Simulation summary

Formula & Space group & Method & Result \\
\hline
ordered Sn$_{0.5}$Ge$_{0.5}$O$_{2}$ & Cmmm, No. 65 & GW (G₀W₀@PBE) & theoretical band gap 1.99 eV \\
NiZnSnO$_{4}$ & Imma, No. 74 & PBE+U & a 6.066 angstrom; b-axis length 6.303 angstrom; cell length c 8.663 angstrom \\